{"compound": "Li2ZrO3", "space_group": "Cmmm", "method": "r2SCAN", "theoretical density [g cm⁻³]": 3.94, "decomposition energy ΔEd (compound minus competing phases) [meV atom⁻¹]": -19, "energy of cohesion [eV atom⁻¹]": 5.85, "experimental value": "Li2ZrO3 (C2/c): density = 4.15 g/cm³"}
{"compound": "IrCu2Zn", "space_group": "No. 129", "method": "r2SCAN", "theoretical density [g cm⁻³]": 12.58, "decomposition energy ΔEd (compound minus competing phases) [meV atom⁻¹]": 57, "energy of cohesion [eV atom⁻¹]": 4.15, "electronic density of states at the Fermi level N(EF) [per eV per atom]": 0.53}
{"compound": "SrGd3YSi3O13", "space_group": "No. 173", "method": "r2SCAN", "theoretical density [g cm⁻³]": 5.82, "decomposition energy ΔEd (compound minus competing phases) [meV atom⁻¹]": -1, "energy of cohesion [eV atom⁻¹]": 6.82}
{"compound": "InGa2S4", "space_group": "No. 44", "method": "r2SCAN+rVV10", "theoretical density [g cm⁻³]": 3.91, "decomposition energy ΔEd (compound minus competing phases) [meV atom⁻¹]": 38, "energy of cohesion [eV atom⁻¹]": 3.76}
{"compound": "WMo2C3", "space_group": "No. 155", "method": "r2SCAN", "theoretical density [g cm⁻³]": 10.99, "decomposition energy ΔEd (compound minus competing phases) [meV atom⁻¹]": 0, "energy of cohesion [eV atom⁻¹]": 7.18, "electronic density of states at the Fermi level N(EF) [per eV per atom]": 0.16}
{"compound": "Hf3Zr3Mo4N6S8Br4F2", "space_group": "No. 143", "method": "r2SCAN", "theoretical density [g cm⁻³]": 5.44, "decomposition energy ΔEd (compound minus competing phases) [meV atom⁻¹]": 21, "energy of cohesion [eV atom⁻¹]": 5.64}
{"compound": "Y2GaIrW2O12", "space_group": "No. 7", "method": "r2SCAN", "theoretical density [g cm⁻³]": 7.93, "decomposition energy ΔEd (compound minus competing phases) [meV atom⁻¹]": 38, "energy of cohesion [eV atom⁻¹]": 6.34}
{"compound": "Hf2HS", "space_group": "No. 129", "method": "r2SCAN+rVV10", "theoretical density [g cm⁻³]": 10.78, "energy of cohesion [eV atom⁻¹]": 5.71, "electronic density of states at the Fermi level N(EF) [per eV per atom]": 0.166}
{"compound": "La2AsO2", "space_group": "P42/mnm", "system": "no spin", "method": "r2SCAN", "theoretical density [g cm⁻³]": 5.57, "energy of cohesion [eV atom⁻¹]": 6.22}
{"compound": "AcOsGe3", "space_group": "No. 223", "method": "r2SCAN", "theoretical density [g cm⁻³]": 10.34, "decomposition energy ΔEd (compound minus competing phases) [meV atom⁻¹]": 133, "energy of cohesion [eV atom⁻¹]": 5.04, "electronic density of states at the Fermi level N(EF) [per eV per atom]": 0.44}
{"compound": "ScV2O4", "space_group": "No. 141", "method": "r2SCAN", "theoretical density [g cm⁻³]": 4.45, "decomposition energy ΔEd (compound minus competing phases) [meV atom⁻¹]": 34, "energy of cohesion [eV atom⁻¹]": 6.48, "electronic density of states at the Fermi level N(EF) [per eV per atom]": 0.15}
{"compound": "Na4P2Se6", "space_group": "No. 12", "method": "r2SCAN+rVV10", "theoretical density [g cm⁻³]": 3.44, "decomposition energy ΔEd (compound minus competing phases) [meV atom⁻¹]": 7, "energy of cohesion [eV atom⁻¹]": 3.16}